Simulation summary

Calculations on NH₃-mediated hydrolytic cleavage of the silicon–hydrogen bond of Si(SiH₃)₃-H (a molecular model of silicon) in water (microsolvated by 3 extra waters, 1 mol/L etchant, associative route) with ωB97M-V/SMD//B3LYP-D4 (remark: this method missed its lab check; the change with temperature is unreliable) yield a maximum Gibbs energy rise from the reactants or any minimum to a later transition state at 80 °C of 119.6 kJ mol⁻¹ and a log10(k_Eyring/s⁻¹) per bond at 80 °C with 1 mol/L etchant of -4.8.
Calculations on adsorbed NH₂ on clean RuAl(110) (molecular adsorption, coverage 1.00 nm⁻²) with vdW-DF2 yield a shortest bond length between an N atom of the adsorbate and an Ru atom of the surface of 2.17 Å.
With r2SCAN, we obtain for an O vacancy near the interface of HfO2/SiO2 on Si(110) (0.9 Å into the amorphous HfO2 from interface 2, the first interface of SiO2 with HfO2, at a site bonded to 3 Hf, Fermi level at the VBM of Si, against O2 molecules) (remark: one site in one model; a lower structure may be missing; not checked against measurements) a ΔEf, charge state +2 of 5.71 eV.
With HSE06 (relaxed in HSE06), we obtain for interstitial N₂ in a-InGaZnO with In:Ga:Zn = 3:1:2 (cavity-adjacent position occupied in the 0 charge state by molecular N₂, with a 2.27 Å Zn–N bond and the second N uncoordinated by metal, εF at the CBM, chemical potential taken from N₂ gas) (remark: a learned potential made the glass; not checked against measurements; without dispersion; one site in one model) a ΔEf (charge 0) of 1.40 eV.
Calculations on gaseous TaCl4(OAc)⁺ (doublet, cation of: (acetato)tetrachlorotantalum) with ωB97X-D3(BJ) yield a shortest center-to-ligand Ta-Cl distance of 2.227 Å, a maximum centre-to-ligand Ta–Cl distance of 2.467 Å, a shortest center-to-ligand Ta-O distance of 2.025 Å, a maximum centre-to-ligand Ta–O distance of 2.136 Å, a narrowest Cl–Ta–Cl angle of 64 deg and a largest ∠Cl–Ta–Cl of 157 deg.
Calculations on an O vacancy in a stack of amorphous HfO2 and amorphous SiO2 between TiN(001) electrodes with 1.7 more O per nm² (4.1 Å from the electrode's outer plane at interface 2 (with the amorphous SiO2), in the amorphous SiO2, at a site bonded to 2 Si, 8.6×10¹³ per cm²) with LAK (remark: one site in one model; only its sign was checked against measurements) yield an electron injection barrier shift (positive = EWF increase) of 0.10 eV.
Calculations on the reaction Mo(CO)6 → Mo(CO)5* + CO at a full inhibitor layer of acetic acid (bound by AcOH + OH* → C2H3O2* + H2O; 3.4 per nm²) on amorphous SiO₂ surface bearing 4.1 OH groups per nm² (supercell area 1.45 nm², p_gas = 10 Pa) with transition-state theory on ωB97M-V//r2SCAN+rVV10 (remark: not checked against measurements; one patch of a glass that a learned potential made; the slab has a lower form; with estimated vibrations) yield a log10(net TOF / s⁻¹) at 150 °C, without competing reactions of -7.7, a log10(net TOF / s⁻¹) at 250 °C, without competing reactions of -6.3 and a log10(net TOF / s⁻¹) at 350 °C, without competing reactions of -5.3.
Calculations on the reactant complex of the gas-phase oxidative addition Ru(Me-amd)2(CO) + HCl → RuH(Me-amd)2Cl(CO) (singlet; Me-amd: N,N'-dimethylacetamidinate) with ωB97M-V//ωB97X-D3(BJ) (remark: not checked against measurements) yield an enthalpy at 298 K with respect to the infinitely separated reactants of -30.4 kJ mol⁻¹.
With ωB97X-D3(BJ), we obtain for gaseous LaH2(NH2)⁻ (doublet, anion of: amidodihydridolanthanum) a La–H distance (center to ligand) of 2.225 Å, a distance between the lanthanum and nitrogen atoms of 2.320 Å, a hydrogen–lanthanum–hydrogen angle of 112 deg and a ∠H–La–N of 108 deg.
Calculations on Zr₅CuBi₃ [P6₃/mcm, no. 193] (relaxed using the r2SCAN functional) with r2SCAN + Boltzmann transport with a constant relaxation time (remark: this method missed its lab check on Hall coefficients for a constant mean free path; so anisotropic that a polycrystal's value can lie far from the mean) yield a 295 K ordinary Hall coeff. (low field, B along a, − for electrons, + for holes) of 4.04 ×10⁻¹⁰ m³/C, a normal Hall coefficient at 295 K in a weak magnetic field parallel to c (negative for n-type conduction) of -9.63 ×10⁻¹⁰ m³/C and an orientationally averaged weak-field ordinary Hall coefficient at 295 K of -0.520 ×10⁻¹⁰ m³/C.
With RPBE on rescaled PBEsol geometries, we obtain for an isolated 0.2 nm thick (110) slab of CoAl [Pm-3m, no. 221] (1 monolayer) a highest atom-resolved magnetic moment of 1.24 μB, a minimum local magnetic moment (negative if antiparallel to the largest) of -0.04 μB and a summed site magnetic moments Σm_i per 2-atom cell of 1.20 μB.
Calculations on cubic rocksalt (B1) AlN with calcium and silicon substituting 8.33% and 8.33% of the cations, respectively (cell and ions relaxed to zero stress, single Al₄₀Ca₄Si₄N₄₈ SQS cell) with r2SCAN+rVV10 (remark: not checked against measurements) yield an a-axis length of 4.100 Å.